Computed values

Formula  Space group  System  Theory  Remark  ⁹¹Zr anisotropic hyperfine coupling constant b (A∥ = a + 2b) [MHz]
baddeleyite (ZrO2)  -  La–Ta defect pair (La(Zr)–Ta(Zr)), charge -1, spin 1/2, about C1 symmetry, nucleus: Zr with 7 O at 2.02 to 2.29 Å, 3.96 Å from the atom with the most spin  r²SCAN on HSE06 geometries  hardly checked against measurements for such a metal; the isotropic part lacks core polarization; in a test radical the isotropic part was over 25% off the all-electron value  1.14
HfZrO4  Pc  La–H defect pair (La(Hf)–H(i)), polar orthorhombic phase, Hf and Zr in alternate (001) planes, charge -1, spin 1/2, about C1 symmetry, nucleus: Zr with 7 O at 2.03 to 2.30 Å, 3.53 Å from the atom with the most spin  HSE  hardly checked against measurements for such a metal; this charge is never the stable one; the orbital term is left out, and may be large; the isotropic part lacks core polarization  -0.70